A Zn atom (bonded to 4 O; 3.50 Å from the defect) at interstitial H (charge -1; as a hydroxyl; nearest metals Ga at 2.4 Å, Zn at 2.5 Å, Ga at 2.7 Å, In at 2.9 Å and Zn at 3.0 Å) in reduced-density amorphous InGaZnO4 (ρ = 5.53 g cm⁻³) was studied in LAK on r²SCAN geometries (remark: such values missed their lab check; a learned potential made the glass; metals trap two of the electrons, and in HSE06 such forms are almost never as stable as charge +1; includes a lasting rearrangement of the glass), where its ⁶⁷Zn C_Q equals 40.0 MHz.